Calculated properties

SnHgLa4Mg2 (No. 47) | HISS | density of states within about 0.4 eV of the Fermi level 0.680 states/eV per atom